Within r2SCAN, LuNiP (space group P-6m2) is found to have a magnetic moment of 0.0 μB/atom.
SrNi2B2N (space group I4/mmm) was studied in r2SCAN, where its calculated band gap equals 0.0 eV.
Within r2SCAN+rVV10, Ta3O7F (space group P2/c) is found to have a lowest optical vibration of 24 cm⁻¹ and a highest vibration at Γ, with the longitudinal shift of 977 cm⁻¹.
NaBiSe₂ (sodium bismuth selenide) (space group No. 15) was studied in r2SCAN, where its volume equals 27 Å³/atom.